[r2SCAN meta-GGA] full-Heusler Co2TiGe (111), top layer half a plane of Ti, then Co: outer atoms move out from slab middle (Ti) = -0.16 Å
[r2SCAN meta-GGA] FeCo6Al5 [Cmmm], (001) surface, ending in half a plane of Al over 3 Co: tensile surface stress averaged over directions = 2.5 N/m
[HSE06 hybrid DFT] Ag2InGaSe4 [I-4], (101) surface, ending in Se over Ga, Se and In, from the bulk band edges: ionization potential = 6.07 eV
[r2SCAN with HSE06 band edges] wurtzite-derived Mg2SbN3 [Cmc21], C on N's site, site 4a at 0 0.35 0.88, in equilibrium with the phases into which the crystal would decompose (remark: further charges may be stable): formation energy with Fermi level at valence band top (charge 0) = 4.66 eV, formation energy with Fermi level at valence band top (charge -1) = 6.11 eV